First-principles data

Task: estimate the rev-vdW-DF2 result for an ordered monolayer of the amine C12H27N (R-NH2 → RNH2*, R = dodecyl) on bare monoclinic HfO2(001) (3.79 molecules per nm², 1 per cell) (remark: not checked against measurements).
Answer: reaction energy per molecule (from the uncoated surface and the gas, negative if favourable) -2.50 eV and reaction energy per area (from the uncoated surface and the gas, negative if favourable) -9.5 eV/nm²

Q: What does optB88-vdW on rev-vdW-DF2 geometries give for an ordered monolayer of the sulfonic acid C8H18O3S (R-SO3H → RSO3* + ½ H2, R = octyl) on clean Ru(0001) (molecules packed at 3.17 per nm², 1 to a cell) (remark: not checked against measurements)?
A: The reaction energy per molecule (from the uncoated surface and the gas, negative if favourable) is -2.56 eV.

Q: What does optB88-vdW on rev-vdW-DF2 geometries give for an ordered monolayer of the alkyne C6H10 (R-C≡CH → RCC* + ½ H2, R = butyl) on bare Mo(110) (4.09 molecules per nm², 2 per cell) (remark: not checked against measurements)?
A: The reaction energy per molecule (from the uncoated surface and the gas, negative if favourable) is -3.56 eV.

Task: estimate the BEEF-vdW on rev-vdW-DF2 geometries result for an ordered monolayer of the thiol C4H10S (R-SH → RS* + ½ H2, R = butyl) on clean Co(0001) (molecules packed at 5.44 per nm², 2 to a cell) (remark: not checked against measurements).
Answer: reaction energy per molecule (from the uncoated surface and the gas, negative if favourable) -1.43 eV and work function of the uncoated surface 5.14 eV

Q: What does rev-vdW-DF2 give for an ordered monolayer of the sulfonic acid C4H10O3S (R-SO3H → RSO3* + H*, R = butyl, H* on a surface anion) on bare α-Al2O3(0001) (3.41 molecules per nm², 2 per cell) (remark: not checked against measurements)?
A: The reaction energy per molecule (from the uncoated surface and the gas, negative if favourable) is -3.16 eV and the reaction energy per area (from the uncoated surface and the gas, negative if favourable) is -10.8 eV/nm².

Task: estimate the r2SCAN+rVV10 on rev-vdW-DF2 geometries result for an ordered monolayer of the thiol C6H6S (R-SH → RS* + ½ H2, R = phenyl) on bare Cu(111) (3.64 molecules per nm², 1 per cell) (remark: not checked against measurements; without the metal adatoms that real thiolates bind).
Answer: reaction energy per molecule (from the uncoated surface and the gas, negative if favourable) -1.66 eV

Task: estimate the optB88-vdW on rev-vdW-DF2 geometries result for an ordered monolayer of the phosphonic acid C4H11O3P (R-PO(OH)2 → RPO3* + H2, R = butyl) on clean W(110) (molecules packed at 4.04 per nm², 2 to a cell) (remark: not checked against measurements).
Answer: reaction energy per molecule (from the uncoated surface and the gas, negative if favourable) -3.86 eV

Q: What does BEEF-vdW on rev-vdW-DF2 geometries give for an ordered monolayer of the thiol C11H22S (R-SH → RS* + H*, R = undec-10-enyl, H* on a surface anion) on clean monoclinic WO3(001) (molecules packed at 3.69 per nm², 2 to a cell) (remark: not checked against measurements; protons moved, so the layer isn't quite the equation's product)?
A: The reaction energy per molecule (from the uncoated surface and the gas, negative if favourable) is -1.20 eV.

Task: estimate the r2SCAN+rVV10 on rev-vdW-DF2 geometries result for an ordered monolayer of the silanetriol C11H24O3Si (O-H* + R-Si(OH)3 → O-Si(OH)2R* + H2O, R = undec-10-enyl) on hydroxylated α-quartz SiO2(0001) (9.7 geminal silanols/nm²) (molecules packed at 3.25 per nm², 2 to a cell) (remark: not checked against measurements; the silanes aren't cross-linked; includes a rearrangement of the surface).
Answer: reaction energy per molecule (from the uncoated surface and the gas, negative if favourable) -1.16 eV

Task: estimate the rev-vdW-DF2 result for an ordered monolayer of the thiol C8H18S (R-SH → RS* + ½ H2, R = octyl) on bare Rh(111) (5.36 molecules per nm², 1 per cell) (remark: not checked against measurements).
Answer: reaction energy per molecule (from the uncoated surface and the gas, negative if favourable) -2.42 eV, reaction energy per area (from the uncoated surface and the gas, negative if favourable) -13.0 eV/nm² and work function of the uncoated surface 5.46 eV

Task: estimate the optB88-vdW on rev-vdW-DF2 geometries result for an ordered monolayer of the phosphonic acid C18H39O3P (R-PO(OH)2 → RPO3H* + H*, R = octadecyl, H* on a surface anion) on bare anatase TiO2(101) (5.17 molecules per nm², 2 per cell) (remark: not checked against measurements; protons moved, so the layer isn't quite the equation's product).
Answer: reaction energy per molecule (from the uncoated surface and the gas, negative if favourable) -4.13 eV

Q: What does r2SCAN+rVV10 on rev-vdW-DF2 geometries give for an ordered monolayer of the amine C18H39N (R-NH2 → RNH2*, R = octadecyl) on pristine (100) face of TiN (molecules packed at 3.2 per nm², 2 to a cell) (remark: not checked against measurements)?
A: The reaction energy per molecule (from the uncoated surface and the gas, negative if favourable) is -2.51 eV and the work function of the uncoated surface is 2.79 eV.

Task: estimate the BEEF-vdW on rev-vdW-DF2 geometries result for an ordered monolayer of the thiol C8H18S (R-SH → RS* + ½ H2, R = octyl) on clean Ta(110) (molecules packed at 4.35 per nm², 1 to a cell) (remark: not checked against measurements).
Answer: reaction energy per molecule (from the uncoated surface and the gas, negative if favourable) -3.00 eV and work function of the uncoated surface 5.01 eV

Q: What does optB88-vdW on rev-vdW-DF2 geometries give for an ordered monolayer of the sulfonic acid C8H18O3S (R-SO3H → RSO3* + H*, R = octyl, H* on a surface anion) on pristine (111) face of Cu2O (molecules packed at 3.23 per nm², 1 to a cell) (remark: not checked against measurements; a non-stoichiometric surface may be more stable; includes a rearrangement of the surface)?
A: The reaction energy per molecule (from the uncoated surface and the gas, negative if favourable) is -3.07 eV.

Q: What does BEEF-vdW on rev-vdW-DF2 geometries give for an ordered monolayer of the phosphonic acid C18H39O3P (R-PO(OH)2 → RPO3H* + H*, R = octadecyl, H* on a surface anion) on bare monoclinic ZrO2(-111) (2.25 molecules per nm², 1 per cell) (remark: not checked against measurements; protons moved, so the layer isn't quite the equation's product)?
A: The reaction energy per molecule (from the uncoated surface and the gas, negative if favourable) is -3.90 eV.